Relaxed structures from a DFT study of Ir(acac)(CO)2 adsorbed on Ir(111) precovered with 5.0 C2H5 per nm²

They can include metastable forms and reference structures, such as a clean host or a free molecule. Learned potentials proposed many of the starting structures, and made any amorphous part.

A slab (C23H47Ir151O4), relaxed in rev-vdW-DF2 with the first 100 atoms held:
225
Lattice="13.643 0 0 -6.8215 11.8152 0 0 0 32.5" pbc="T T F"
Ir 1.364 0.788 6
Ir 4.093 0.788 6
Ir 6.821 0.788 6
Ir 9.55 0.788 6
Ir 12.279 0.788 6
Ir 0 3.151 6
Ir 2.729 3.151 6
Ir 5.457 3.151 6
Ir 8.186 3.151 6
Ir 10.914 3.151 6
Ir -1.364 5.514 6
Ir 1.364 5.514 6
Ir 4.093 5.514 6
Ir 6.822 5.514 6
Ir 9.55 5.514 6
Ir -2.729 7.877 6
Ir 0 7.877 6
Ir 2.729 7.877 6
Ir 5.457 7.877 6
Ir 8.186 7.877 6
Ir -4.093 10.24 6
Ir -1.364 10.24 6
Ir 1.364 10.24 6
Ir 4.093 10.24 6
Ir 6.822 10.24 6
Ir 0 0 8.228
Ir 2.729 0 8.228
Ir 5.457 0 8.228
Ir 8.186 0 8.228
Ir 10.914 0 8.228
Ir -1.364 2.363 8.228
Ir 1.364 2.363 8.228
Ir 4.093 2.363 8.228
Ir 6.822 2.363 8.228
Ir 9.55 2.363 8.228
Ir -2.729 4.726 8.228
Ir 0 4.726 8.228
Ir 2.729 4.726 8.228
Ir 5.457 4.726 8.228
Ir 8.186 4.726 8.228
Ir -4.093 7.089 8.228
Ir -1.364 7.089 8.228
Ir 1.364 7.089 8.228
Ir 4.093 7.089 8.228
Ir 6.821 7.089 8.228
Ir -5.457 9.452 8.228
Ir -2.729 9.452 8.228
Ir 0 9.452 8.228
Ir 2.729 9.452 8.228
Ir 5.457 9.452 8.228
Ir 0 1.575 10.456
Ir 2.729 1.575 10.456
Ir 5.457 1.575 10.456
Ir 8.186 1.575 10.456
Ir 10.914 1.575 10.456
Ir -1.364 3.938 10.456
Ir 1.364 3.938 10.456
Ir 4.093 3.938 10.456
Ir 6.822 3.938 10.456
Ir 9.55 3.938 10.456
Ir -2.729 6.301 10.456
Ir 0 6.301 10.456
Ir 2.729 6.301 10.456
Ir 5.457 6.301 10.456
Ir 8.186 6.301 10.456
Ir -4.093 8.665 10.456
Ir -1.364 8.665 10.456
Ir 1.364 8.665 10.456
Ir 4.093 8.665 10.456
Ir 6.821 8.665 10.456
Ir -5.457 11.027 10.456
Ir -2.729 11.027 10.456
Ir 0 11.027 10.456
Ir 2.729 11.027 10.456
Ir 5.457 11.027 10.456
Ir 1.364 0.788 12.684
Ir 4.093 0.788 12.684
Ir 6.821 0.788 12.684
Ir 9.55 0.788 12.684
Ir 12.279 0.788 12.684
Ir 0 3.151 12.684
Ir 2.729 3.151 12.684
Ir 5.457 3.151 12.684
Ir 8.186 3.151 12.684
Ir 10.914 3.151 12.684
Ir -1.364 5.514 12.684
Ir 1.364 5.514 12.684
Ir 4.093 5.514 12.684
Ir 6.822 5.514 12.684
Ir 9.55 5.514 12.684
Ir -2.729 7.877 12.684
Ir 0 7.877 12.684
Ir 2.729 7.877 12.684
Ir 5.457 7.877 12.684
Ir 8.186 7.877 12.684
Ir -4.093 10.24 12.684
Ir -1.364 10.24 12.684
Ir 1.364 10.24 12.684
Ir 4.093 10.24 12.684
Ir 6.822 10.24 12.684
Ir 5.466 0.01 14.902
Ir 8.194 0 14.917
Ir 10.913 0.006 14.904
Ir 1.368 2.379 14.902
Ir 4.109 2.36 14.896
Ir 9.555 2.355 14.904
Ir 12.259 2.351 14.931
Ir -2.722 4.739 14.914
Ir 0.012 4.723 14.899
Ir 2.723 4.732 14.92
Ir 5.472 4.711 14.9
Ir 8.182 4.714 14.913
Ir -4.081 7.08 14.899
Ir -1.373 7.094 14.926
Ir 1.375 7.077 14.893
Ir 4.087 7.073 14.899
Ir 6.826 7.098 14.907
Ir -2.72 9.437 14.892
Ir -0.006 9.438 14.899
Ir 5.475 9.444 14.892
Ir 2.737 9.477 14.934
Ir 8.172 9.456 14.932
Ir -6.807 11.808 14.891
Ir -4.103 11.808 14.89
Ir 6.826 2.357 14.95
Ir 0.032 1.559 17.047
Ir 2.728 1.586 17.042
Ir 5.469 6.284 17.049
Ir 1.371 8.63 17.043
Ir 4.108 8.651 17.033
Ir -2.744 11.017 17.011
Ir 5.501 11.024 17.039
Ir 8.195 1.58 17.097
Ir 4.095 3.938 17.053
Ir -1.35 3.961 17.059
Ir 9.557 3.965 17.065
Ir 0.012 6.305 17.057
Ir 8.191 6.316 17.059
Ir -4.091 8.648 17.057
Ir 0.013 11.014 17.062
Ir 5.426 1.555 17.195
Ir 1.35 3.942 17.218
Ir 6.83 3.935 17.195
Ir -2.73 6.317 17.234
Ir 2.748 6.305 17.232
Ir -1.348 8.689 17.223
Ir -5.428 11.041 17.236
Ir 10.971 1.614 17.304
Ir 6.811 8.647 17.258
Ir 2.731 10.969 17.328
H -0.368 10.448 19.077
C 11.365 1.448 19.193
H 4.945 8.601 19.199
C 5.994 8.98 19.213
C -0.921 9.457 19.166
C 2.945 10.745 19.239
C 5.172 1.219 19.283
C 1.207 3.711 19.332
C 6.855 3.904 19.316
C 2.87 6.612 19.34
H 5.873 10.081 19.282
C -4.891 10.899 19.307
H 5.12 0.133 19.447
Ir 9.39 0.937 19.407
C -2.716 6.227 19.361
H -3.841 11.234 19.39
H 3.034 1.595 19.479
H 1.145 2.631 19.518
H 2.875 7.698 19.511
H -4.875 9.819 19.505
H 7.292 2.935 19.588
H 5.806 3.905 19.628
H -0.922 4.051 19.65
H 10.609 5.204 19.62
H 7.374 5.994 19.563
H -1.659 6.3 19.631
H 5.014 6.286 19.582
H -1.884 9.745 19.62
H 6.113 1.557 19.725
H 2.169 4.06 19.726
H 1.926 6.228 19.748
H 0.906 8.388 19.668
H 4.047 2.972 19.921
H 8.703 4.865 19.884
H 0.095 5.488 19.912
H 9.058 7.234 19.863
H -3.16 8.278 19.94
C 3.991 1.877 19.959
C 0.056 4.396 20.032
H 4.019 4.896 20.036
C 7.621 5.011 19.994
O 12.151 1.54 20.079
C 4.055 5.993 20.051
C -3.522 7.258 20.127
C -0.08 8.611 20.104
H 1.098 0.898 20.202
O 3.153 10.023 20.163
H -0.566 7.656 20.341
H 6.863 11.315 20.346
C -5.73 11.626 20.342
C 6.63 8.476 20.5
O 7.883 0.211 20.61
H 6.585 7.386 20.59
H 7.676 8.784 20.616
O 9.539 2.549 20.68
H 3.915 1.576 21.023
H 0.074 4.17 21.116
H 7.385 5.058 21.076
H 4.089 6.318 21.109
H 0.101 9.149 21.051
H -3.444 7.076 21.218
H 6.067 8.898 21.352
H -5.322 11.421 21.351
C 7.481 0.701 21.732
H -1.183 11.426 21.676
C 8.988 2.677 21.835
H 9.79 4.659 22.023
C 7.981 1.852 22.351
C -0.415 11.71 22.409
C 9.548 3.8 22.662
H 0.026 10.779 22.799
H 10.489 3.455 23.12
H 5.945 0.443 23.237
H 7.574 2.11 23.327
H 8.861 4.105 23.461

A slab (C23H47Ir151O4), relaxed in rev-vdW-DF2 with the first 100 atoms held:
225
Lattice="13.643 0 0 -6.8215 11.8152 0 0 0 32.5" pbc="T T F"
Ir 1.364 0.788 6
Ir 4.093 0.788 6
Ir 6.821 0.788 6
Ir 9.55 0.788 6
Ir 12.279 0.788 6
Ir 0 3.151 6
Ir 2.729 3.151 6
Ir 5.457 3.151 6
Ir 8.186 3.151 6
Ir 10.914 3.151 6
Ir -1.364 5.514 6
Ir 1.364 5.514 6
Ir 4.093 5.514 6
Ir 6.822 5.514 6
Ir 9.55 5.514 6
Ir -2.729 7.877 6
Ir 0 7.877 6
Ir 2.729 7.877 6
Ir 5.457 7.877 6
Ir 8.186 7.877 6
Ir -4.093 10.24 6
Ir -1.364 10.24 6
Ir 1.364 10.24 6
Ir 4.093 10.24 6
Ir 6.822 10.24 6
Ir 0 0 8.228
Ir 2.729 0 8.228
Ir 5.457 0 8.228
Ir 8.186 0 8.228
Ir 10.914 0 8.228
Ir -1.364 2.363 8.228
Ir 1.364 2.363 8.228
Ir 4.093 2.363 8.228
Ir 6.822 2.363 8.228
Ir 9.55 2.363 8.228
Ir -2.729 4.726 8.228
Ir 0 4.726 8.228
Ir 2.729 4.726 8.228
Ir 5.457 4.726 8.228
Ir 8.186 4.726 8.228
Ir -4.093 7.089 8.228
Ir -1.364 7.089 8.228
Ir 1.364 7.089 8.228
Ir 4.093 7.089 8.228
Ir 6.821 7.089 8.228
Ir -5.457 9.452 8.228
Ir -2.729 9.452 8.228
Ir 0 9.452 8.228
Ir 2.729 9.452 8.228
Ir 5.457 9.452 8.228
Ir 0 1.575 10.456
Ir 2.729 1.575 10.456
Ir 5.457 1.575 10.456
Ir 8.186 1.575 10.456
Ir 10.914 1.575 10.456
Ir -1.364 3.938 10.456
Ir 1.364 3.938 10.456
Ir 4.093 3.938 10.456
Ir 6.822 3.938 10.456
Ir 9.55 3.938 10.456
Ir -2.729 6.301 10.456
Ir 0 6.301 10.456
Ir 2.729 6.301 10.456
Ir 5.457 6.301 10.456
Ir 8.186 6.301 10.456
Ir -4.093 8.665 10.456
Ir -1.364 8.665 10.456
Ir 1.364 8.665 10.456
Ir 4.093 8.665 10.456
Ir 6.821 8.665 10.456
Ir -5.457 11.027 10.456
Ir -2.729 11.027 10.456
Ir 0 11.027 10.456
Ir 2.729 11.027 10.456
Ir 5.457 11.027 10.456
Ir 1.364 0.788 12.684
Ir 4.093 0.788 12.684
Ir 6.821 0.788 12.684
Ir 9.55 0.788 12.684
Ir 12.279 0.788 12.684
Ir 0 3.151 12.684
Ir 2.729 3.151 12.684
Ir 5.457 3.151 12.684
Ir 8.186 3.151 12.684
Ir 10.914 3.151 12.684
Ir -1.364 5.514 12.684
Ir 1.364 5.514 12.684
Ir 4.093 5.514 12.684
Ir 6.822 5.514 12.684
Ir 9.55 5.514 12.684
Ir -2.729 7.877 12.684
Ir 0 7.877 12.684
Ir 2.729 7.877 12.684
Ir 5.457 7.877 12.684
Ir 8.186 7.877 12.684
Ir -4.093 10.24 12.684
Ir -1.364 10.24 12.684
Ir 1.364 10.24 12.684
Ir 4.093 10.24 12.684
Ir 6.822 10.24 12.684
Ir 9.557 2.348 14.896
Ir 12.266 2.342 14.932
Ir 1.384 2.361 14.915
Ir 4.09 2.364 14.894
Ir -2.724 4.729 14.91
Ir 0.012 4.709 14.895
Ir 2.72 4.731 14.915
Ir 5.468 4.717 14.903
Ir 8.181 4.713 14.901
Ir -4.083 7.078 14.902
Ir -1.376 7.083 14.925
Ir 1.371 7.075 14.891
Ir 4.082 7.077 14.907
Ir 6.827 7.099 14.906
Ir -2.721 9.434 14.893
Ir -0.009 9.434 14.898
Ir 5.475 9.443 14.894
Ir 2.731 9.478 14.94
Ir 8.181 9.454 14.937
Ir -6.801 11.804 14.899
Ir -4.105 11.813 14.922
Ir -1.366 11.811 14.885
Ir 1.377 11.814 14.903
Ir 4.089 11.813 14.905
Ir 6.824 2.358 14.954
Ir 0.052 1.555 17.038
Ir 0.006 6.271 17.042
Ir 8.187 6.292 17.05
Ir 1.356 8.649 17.04
Ir 4.116 8.656 17.048
Ir -2.732 10.934 17.028
Ir 5.487 10.995 17.045
Ir 5.487 1.596 17.085
Ir 8.191 1.578 17.085
Ir -1.358 3.947 17.055
Ir 9.545 3.944 17.058
Ir 4.09 3.979 17.052
Ir 5.458 6.292 17.055
Ir -4.072 8.645 17.066
Ir -0.02 11.014 17.051
Ir 2.807 1.572 17.182
Ir 1.35 3.922 17.211
Ir 6.832 3.949 17.225
Ir -2.753 6.282 17.224
Ir 2.728 6.311 17.23
Ir 6.805 8.649 17.215
Ir -1.335 8.652 17.235
Ir 10.996 1.585 17.294
Ir -5.438 11.037 17.259
Ir 2.698 10.976 17.328
C 3.988 1.224 18.935
H 5.175 1.379 18.871
H 3.969 0.136 19.145
C 11.397 1.286 19.166
C 1.112 3.668 19.314
C 6.646 3.742 19.34
C -2.902 6.048 19.337
C 2.665 6.61 19.344
H 0.423 8.479 19.291
C 6.617 8.474 19.325
C -0.68 8.611 19.266
C 2.585 10.787 19.26
Ir 9.383 1.02 19.389
C -5.665 11.355 19.37
H 1.162 0.627 19.534
H 1.108 2.586 19.501
H 5.567 3.74 19.543
H -1.048 3.918 19.545
H 10.335 5.042 19.532
H 6.64 7.398 19.529
H 2.601 7.693 19.525
H 6.945 11.047 19.549
H 7.028 2.738 19.574
H 4.461 8.658 19.566
H 2.032 4.079 19.745
H -1.865 6.028 19.686
H 1.711 6.183 19.678
H -1.098 7.691 19.693
H 7.538 8.892 19.735
H -0.542 10.736 19.739
H 4.791 6.417 19.786
H 8.895 7.109 19.812
H -0.093 5.38 19.909
H -3.284 8.11 19.868
H 5.325 10.168 19.863
C -0.096 4.282 19.982
H 8.401 4.823 20.023
H 3.872 4.935 20.045
H 6.907 5.778 20.05
C 5.394 9.076 19.981
O 12.193 1.256 20.051
H 3.735 3.056 20.098
C 3.821 6.028 20.133
C -3.684 7.109 20.082
H -4.431 9.677 20.075
C -1.024 9.816 20.114
C 3.689 1.971 20.229
C 7.322 4.777 20.21
H -2.108 9.991 20.161
O 2.481 10.04 20.18
C -4.746 10.681 20.382
H 2.684 1.717 20.595
O 9.708 2.681 20.568
H -3.835 11.255 20.586
O 7.797 0.59 20.654
H 4.415 1.694 21.013
H -0.12 4.011 21.057
H 5.384 8.859 21.068
H -0.655 9.656 21.144
H 3.724 6.278 21.207
H -3.614 6.958 21.178
H 7.167 4.53 21.279
H -5.276 10.58 21.348
C 7.631 1.044 21.847
C 9.348 2.83 21.794
H 5.679 0.159 22.003
H 9.742 4.912 22.065
C 8.378 2.064 22.447
H 11.131 3.856 22.36
C 10.046 3.952 22.509
C 6.552 0.356 22.637
H 0.11 11.193 22.973
H 6.254 0.941 23.515
H 8.157 2.307 23.485
H 9.812 3.963 23.579

A slab (C23H47Ir151O4), relaxed in rev-vdW-DF2 with the first 100 atoms held:
225
Lattice="13.643 0 0 -6.8215 11.8152 0 0 0 32.5" pbc="T T F"
Ir 1.364 0.788 6
Ir 4.093 0.788 6
Ir 6.821 0.788 6
Ir 9.55 0.788 6
Ir 12.279 0.788 6
Ir 0 3.151 6
Ir 2.729 3.151 6
Ir 5.457 3.151 6
Ir 8.186 3.151 6
Ir 10.914 3.151 6
Ir -1.364 5.514 6
Ir 1.364 5.514 6
Ir 4.093 5.514 6
Ir 6.822 5.514 6
Ir 9.55 5.514 6
Ir -2.729 7.877 6
Ir 0 7.877 6
Ir 2.729 7.877 6
Ir 5.457 7.877 6
Ir 8.186 7.877 6
Ir -4.093 10.24 6
Ir -1.364 10.24 6
Ir 1.364 10.24 6
Ir 4.093 10.24 6
Ir 6.822 10.24 6
Ir 0 0 8.228
Ir 2.729 0 8.228
Ir 5.457 0 8.228
Ir 8.186 0 8.228
Ir 10.914 0 8.228
Ir -1.364 2.363 8.228
Ir 1.364 2.363 8.228
Ir 4.093 2.363 8.228
Ir 6.822 2.363 8.228
Ir 9.55 2.363 8.228
Ir -2.729 4.726 8.228
Ir 0 4.726 8.228
Ir 2.729 4.726 8.228
Ir 5.457 4.726 8.228
Ir 8.186 4.726 8.228
Ir -4.093 7.089 8.228
Ir -1.364 7.089 8.228
Ir 1.364 7.089 8.228
Ir 4.093 7.089 8.228
Ir 6.821 7.089 8.228
Ir -5.457 9.452 8.228
Ir -2.729 9.452 8.228
Ir 0 9.452 8.228
Ir 2.729 9.452 8.228
Ir 5.457 9.452 8.228
Ir 0 1.575 10.456
Ir 2.729 1.575 10.456
Ir 5.457 1.575 10.456
Ir 8.186 1.575 10.456
Ir 10.914 1.575 10.456
Ir -1.364 3.938 10.456
Ir 1.364 3.938 10.456
Ir 4.093 3.938 10.456
Ir 6.822 3.938 10.456
Ir 9.55 3.938 10.456
Ir -2.729 6.301 10.456
Ir 0 6.301 10.456
Ir 2.729 6.301 10.456
Ir 5.457 6.301 10.456
Ir 8.186 6.301 10.456
Ir -4.093 8.665 10.456
Ir -1.364 8.665 10.456
Ir 1.364 8.665 10.456
Ir 4.093 8.665 10.456
Ir 6.821 8.665 10.456
Ir -5.457 11.027 10.456
Ir -2.729 11.027 10.456
Ir 0 11.027 10.456
Ir 2.729 11.027 10.456
Ir 5.457 11.027 10.456
Ir 1.364 0.788 12.684
Ir 4.093 0.788 12.684
Ir 6.821 0.788 12.684
Ir 9.55 0.788 12.684
Ir 12.279 0.788 12.684
Ir 0 3.151 12.684
Ir 2.729 3.151 12.684
Ir 5.457 3.151 12.684
Ir 8.186 3.151 12.684
Ir 10.914 3.151 12.684
Ir -1.364 5.514 12.684
Ir 1.364 5.514 12.684
Ir 4.093 5.514 12.684
Ir 6.822 5.514 12.684
Ir 9.55 5.514 12.684
Ir -2.729 7.877 12.684
Ir 0 7.877 12.684
Ir 2.729 7.877 12.684
Ir 5.457 7.877 12.684
Ir 8.186 7.877 12.684
Ir -4.093 10.24 12.684
Ir -1.364 10.24 12.684
Ir 1.364 10.24 12.684
Ir 4.093 10.24 12.684
Ir 6.822 10.24 12.684
Ir 0.013 0.008 14.894
Ir 5.466 0.003 14.891
Ir 8.197 0 14.9
Ir 10.911 0.013 14.899
Ir 1.363 2.385 14.892
Ir 4.109 2.364 14.898
Ir 6.824 2.354 14.949
Ir 9.547 2.352 14.911
Ir 0.009 4.723 14.899
Ir 2.721 4.736 14.919
Ir 5.471 4.713 14.898
Ir 8.174 4.72 14.925
Ir 10.901 4.732 14.899
Ir -1.385 7.094 14.921
Ir 1.377 7.079 14.891
Ir 4.092 7.077 14.901
Ir 6.845 7.073 14.906
Ir 9.553 7.075 14.918
Ir -0.003 9.44 14.914
Ir -5.447 9.462 14.905
Ir -2.718 9.452 14.932
Ir 2.735 9.48 14.918
Ir 5.466 9.451 14.876
Ir -4.102 11.81 14.898
Ir 12.253 2.369 14.964
Ir 2.688 1.618 17.018
Ir 0.046 6.343 17.021
Ir 4.156 8.648 17.032
Ir 5.506 11.01 17.043
Ir 8.184 1.545 17.103
Ir 0.025 1.561 17.056
Ir -1.367 3.937 17.088
Ir 9.515 3.932 17.063
Ir 4.084 3.956 17.062
Ir 5.462 6.295 17.06
Ir -4.085 8.632 17.052
Ir 1.348 8.657 17.05
Ir 6.821 8.672 17.054
Ir -2.724 11.001 17.073
Ir 0.015 10.998 17.063
Ir 5.426 1.513 17.162
Ir 1.379 3.939 17.235
Ir 6.782 3.893 17.191
Ir -2.722 6.252 17.196
Ir 2.765 6.337 17.221
Ir 8.169 6.32 17.215
Ir -5.468 11.024 17.226
Ir 10.931 1.615 17.322
Ir -1.363 8.659 17.267
Ir 2.758 10.96 17.297
H -1.34 4.364 18.878
H -2.795 11.525 18.871
C 4.695 0.675 18.986
C -1.857 5.434 18.966
C 11.197 1.684 19.241
H -0.976 6.056 19.222
C 2.446 6.998 19.23
H 2.113 8.06 19.185
C 3.273 10.705 19.153
C 6.723 3.53 19.279
C 7.962 6.412 19.329
H 3.923 1.361 19.371
H 6.927 2.462 19.403
C 1.42 3.963 19.37
C -1.627 8.724 19.386
C -5.368 11.027 19.357
Ir 9.389 0.777 19.455
H 6.922 6.128 19.538
H 1.984 0.132 19.629
H 4.558 3.508 19.611
H 2.342 4.494 19.636
H 1.57 6.433 19.574
H -2.346 7.925 19.609
H -2.146 9.669 19.602
H -4.716 10.184 19.626
H 7.605 4.052 19.66
H 0.576 4.599 19.679
H 8.61 5.606 19.686
H -0.415 11.378 19.731
H 0.539 2.006 19.796
H -4.371 8.094 19.806
H 7.538 8.481 19.772
H 6.346 10.09 19.841
H 13.171 0.039 19.948
H 4.515 7.314 19.887
H 2.306 2.086 19.991
C 5.484 3.928 20.05
H 10.172 4.45 20.046
C 8.268 7.706 20.043
O 3.728 9.968 19.968
C 5.654 0.279 20.088
O 11.872 2.064 20.146
C 1.37 2.648 20.117
H 5.363 5.016 20.074
H 0.356 9.343 20.105
C 6.961 10.959 20.115
C -2.691 5.203 20.217
H 0.056 7.598 20.205
C 3.563 6.902 20.255
C -0.418 8.584 20.294
H 6.179 1.159 20.484
H 3.721 5.861 20.564
H -3.154 6.141 20.556
O 9.104 2.451 20.653
H -1.715 11.629 20.93
H -2.043 4.826 21.03
O 1.614 11.528 20.952
H 5.54 3.571 21.099
H 8.21 7.569 21.142
H 1.241 2.829 21.202
H 3.284 7.48 21.155
H 7.154 10.896 21.205
H -0.741 8.689 21.348
H 8.133 4.572 21.821
C 8.681 2.5 21.864
C 8.163 0.093 22.149
C 8.673 3.874 22.478
C 8.256 1.403 22.625
H 9.706 4.242 22.566
H -0.151 10.5 22.744
H 1.513 9.929 22.936
C 0.861 10.806 23.051
H 8.206 3.871 23.47
H 7.971 1.587 23.659
H 0.834 11.121 24.101

A slab (C23H47Ir151O4), relaxed in rev-vdW-DF2 with the first 100 atoms held:
225
Lattice="13.643 0 0 -6.8215 11.8152 0 0 0 32.5" pbc="T T F"
Ir 1.364 0.788 6
Ir 4.093 0.788 6
Ir 6.821 0.788 6
Ir 9.55 0.788 6
Ir 12.279 0.788 6
Ir 0 3.151 6
Ir 2.729 3.151 6
Ir 5.457 3.151 6
Ir 8.186 3.151 6
Ir 10.914 3.151 6
Ir -1.364 5.514 6
Ir 1.364 5.514 6
Ir 4.093 5.514 6
Ir 6.822 5.514 6
Ir 9.55 5.514 6
Ir -2.729 7.877 6
Ir 0 7.877 6
Ir 2.729 7.877 6
Ir 5.457 7.877 6
Ir 8.186 7.877 6
Ir -4.093 10.24 6
Ir -1.364 10.24 6
Ir 1.364 10.24 6
Ir 4.093 10.24 6
Ir 6.822 10.24 6
Ir 0 0 8.228
Ir 2.729 0 8.228
Ir 5.457 0 8.228
Ir 8.186 0 8.228
Ir 10.914 0 8.228
Ir -1.364 2.363 8.228
Ir 1.364 2.363 8.228
Ir 4.093 2.363 8.228
Ir 6.822 2.363 8.228
Ir 9.55 2.363 8.228
Ir -2.729 4.726 8.228
Ir 0 4.726 8.228
Ir 2.729 4.726 8.228
Ir 5.457 4.726 8.228
Ir 8.186 4.726 8.228
Ir -4.093 7.089 8.228
Ir -1.364 7.089 8.228
Ir 1.364 7.089 8.228
Ir 4.093 7.089 8.228
Ir 6.821 7.089 8.228
Ir -5.457 9.452 8.228
Ir -2.729 9.452 8.228
Ir 0 9.452 8.228
Ir 2.729 9.452 8.228
Ir 5.457 9.452 8.228
Ir 0 1.575 10.456
Ir 2.729 1.575 10.456
Ir 5.457 1.575 10.456
Ir 8.186 1.575 10.456
Ir 10.914 1.575 10.456
Ir -1.364 3.938 10.456
Ir 1.364 3.938 10.456
Ir 4.093 3.938 10.456
Ir 6.822 3.938 10.456
Ir 9.55 3.938 10.456
Ir -2.729 6.301 10.456
Ir 0 6.301 10.456
Ir 2.729 6.301 10.456
Ir 5.457 6.301 10.456
Ir 8.186 6.301 10.456
Ir -4.093 8.665 10.456
Ir -1.364 8.665 10.456
Ir 1.364 8.665 10.456
Ir 4.093 8.665 10.456
Ir 6.821 8.665 10.456
Ir -5.457 11.027 10.456
Ir -2.729 11.027 10.456
Ir 0 11.027 10.456
Ir 2.729 11.027 10.456
Ir 5.457 11.027 10.456
Ir 1.364 0.788 12.684
Ir 4.093 0.788 12.684
Ir 6.821 0.788 12.684
Ir 9.55 0.788 12.684
Ir 12.279 0.788 12.684
Ir 0 3.151 12.684
Ir 2.729 3.151 12.684
Ir 5.457 3.151 12.684
Ir 8.186 3.151 12.684
Ir 10.914 3.151 12.684
Ir -1.364 5.514 12.684
Ir 1.364 5.514 12.684
Ir 4.093 5.514 12.684
Ir 6.822 5.514 12.684
Ir 9.55 5.514 12.684
Ir -2.729 7.877 12.684
Ir 0 7.877 12.684
Ir 2.729 7.877 12.684
Ir 5.457 7.877 12.684
Ir 8.186 7.877 12.684
Ir -4.093 10.24 12.684
Ir -1.364 10.24 12.684
Ir 1.364 10.24 12.684
Ir 4.093 10.24 12.684
Ir 6.822 10.24 12.684
Ir -0.001 0.011 14.907
Ir 2.73 0.001 14.888
Ir 5.462 0.014 14.906
Ir -1.353 2.356 14.908
Ir 1.359 2.36 14.911
Ir 4.107 2.365 14.911
Ir 6.809 2.371 14.928
Ir 9.552 2.36 14.891
Ir -2.729 4.74 14.911
Ir 0.002 4.727 14.89
Ir 2.735 4.738 14.914
Ir 5.466 4.721 14.909
Ir 8.174 4.719 14.904
Ir -4.082 7.084 14.898
Ir -1.374 7.096 14.928
Ir 1.372 7.084 14.905
Ir 4.082 7.083 14.912
Ir 6.819 7.101 14.91
Ir -2.713 9.441 14.901
Ir -0.008 9.442 14.911
Ir 5.471 9.446 14.911
Ir 8.178 9.445 14.915
Ir 2.733 9.462 14.907
Ir 1.373 11.811 14.902
Ir 4.087 11.802 14.905
Ir 8.191 6.305 17.046
Ir 0.009 11.036 17.045
Ir 2.726 1.576 17.065
Ir 8.196 1.575 17.061
Ir 10.915 1.572 17.064
Ir -1.351 3.932 17.065
Ir 1.367 3.949 17.07
Ir 4.096 3.943 17.073
Ir 9.552 3.914 17.052
Ir -0.001 6.293 17.063
Ir 5.445 6.299 17.068
Ir -4.086 8.66 17.058
Ir 1.369 8.663 17.053
Ir 4.102 8.674 17.063
Ir -5.448 11.035 17.063
Ir -2.749 11.024 17.052
Ir 5.461 11.024 17.069
Ir 5.436 1.561 17.23
Ir 6.848 3.956 17.242
Ir -2.729 6.277 17.228
Ir -1.36 8.694 17.228
Ir 6.833 8.652 17.233
Ir 2.724 11.032 17.232
Ir 0.008 1.567 17.255
Ir 2.716 6.308 17.256
C 5.436 1.243 19.339
C -2.863 6.039 19.34
C 7.073 8.519 19.347
C -1.221 8.972 19.342
C 0.077 1.669 19.386
H -1.873 4.081 19.43
C 7.022 4.171 19.361
C 2.498 6.521 19.374
C 2.545 11.034 19.359
H 5.599 0.166 19.499
H 7.839 7.747 19.538
H -0.353 9.627 19.536
H 0.759 2.501 19.628
H 7.104 5.251 19.571
H 9.744 5.743 19.562
H 1.441 6.769 19.569
H -2.72 10.543 19.616
H 1.518 11.367 19.586
H 3.282 1.227 19.708
H 6.33 1.755 19.712
H -0.933 1.974 19.702
H 9.154 3.773 19.662
H 3.091 7.407 19.653
H 7.507 9.479 19.66
H 2.621 9.981 19.68
H 1.486 0.042 19.794
H 10.35 1.131 19.752
H 6.052 3.842 19.763
H -2.725 7.039 19.764
H -0.956 7.984 19.757
H 8.14 2.345 19.863
H 2.308 4.425 19.943
H 5.409 7.214 19.885
H -3.353 8.915 19.876
H 4.582 11.529 19.94
H 4.056 2.792 20.016
C 8.171 3.434 20.035
C -1.883 5.059 19.961
H 3.97 5.055 20.035
H -0.85 5.443 19.957
H 5.023 8.949 19.979
C -2.458 9.545 20.018
H 6.603 11.403 19.967
C 10.379 0.081 20.093
C 0.498 0.408 20.121
C 4.201 1.705 20.092
C 5.821 8.204 20.145
C 2.911 5.313 20.195
H -2.162 4.831 21.007
H 8.155 3.607 21.129
H -2.286 9.659 21.105
H 10.182 0.083 21.183
H 0.559 0.604 21.209
H 4.28 1.447 21.166
H 6.063 8.198 21.223
H 2.766 5.521 21.273
H -0.195 11.594 21.523
H 8.012 0.324 22.516
C 0.316 11.478 22.492
H 4.277 7.287 22.585
O -3.275 7.079 22.704
O -0.32 9.228 22.7
C 0.685 10.036 22.692
C -2.12 7.121 22.764
Ir -0.283 7.203 22.878
C 2.023 9.661 22.856
H 2.771 10.452 22.85
C -0.217 5.367 23.018
O 1.739 7.296 23.047
C 2.48 8.351 23.04
O -0.151 4.215 23.097
H 4.554 8.974 23.132
C 3.937 8.078 23.269
H -0.399 11.785 23.27
H 4.075 7.7 24.294
